Calculated properties

Within HSE06 at r2SCAN's lattice, Be_Al-Si_Al in zincblende aluminum arsenide (Cs geometry, charge q = 0) is found to have a mean distance from Be to 4 As neighbours (for the defect's Be, 64-site cell, one k-point) of 2.312 Å and a mean distance from Si to 4 As neighbours (for the defect's Si, 64-site cell, one k-point) of 2.401 Å.